DFT results

According to DFT-PBEsol, a (111) superlattice of rock-salt MgO and BeO (4 and 2 cation planes in turn, stress-free, space group P21/m, pseudocubic axes a ≤ b ≤ c) (remark: the same calculation in r2SCAN+rVV10 missed its lab check) has a soft-mode frequency along a of 428 cm-1, a soft-mode frequency along b of 428 cm-1, a soft-mode frequency along c of 332 cm-1, a soft-mode share of the ionic permittivity along a of 0.16, a soft-mode share of the ionic permittivity along b of 0.16 and a soft-mode share of the ionic permittivity along c of 0.35. At the r2SCAN ΔSCF on r2SCAN+rVV10 geometries level, a C atom (in C4F5; bonded to 2 F and C; C-F 1.32 Å, C-C 1.33 Å) of reacted hexafluorobutadiene (split into C4F5 (on O) and F (on Hf)) on aminated monoclinic HfO2(001), with 3.8 bridging NH2 and 3.8 bridging OH per nm² (coverage 0.95 per nm²) (remark: not checked against measurements; the surface is metastable, as it has a lower form; other products may be lower) shows an initial-state part of the C 1s shift (relative to C bonded to 2 F and C in gaseous C4F6) of -1.13 eV. According to rev-vdW-DF2//r2SCAN+rVV10, the etch step (*NH)SiF(CH3)2 + HCl(g) → *NH2 + SiClF(CH3)2(g) (HCl breaking the last Si-N back bond) on α-cristobalite SiO2(101) with 4.9 single silanols per nm² (1.63 nm² cell) (remark: r2SCAN+rVV10 missed its lab check on barriers; a higher saddle may lie on the way; the saddle covers only a later part of the step) has an activation barrier (from the adsorbed state) of 0.70 eV and a transition-state energy (relative to the separated reactants) of 0.10 eV. At the PBEsol on HSE06 geometries level, a hafnium substitutional on zirconium complexed with a silicon substitutional on zirconium in monoclinic ZrO2 in P2_1/c, monoclinic (charge -1, spin 1/2, about C1 symmetry, nucleus: O with 1 Si at 1.69 Å and 2 Zr at 2.15 Å, 1.69 Å from the atom with the most spin) shows an isotropic ¹⁷O hyperfine coupling a of -27.7 MHz, an axial ¹⁷O hyperfine coupling b (A∥ = a + 2b) of -7.59 MHz, a quadrupole coupling eQVzz/h of ¹⁷O of 2.13 MHz and a net spin on the atom (in its Voronoi cell) of 0.047 electrons.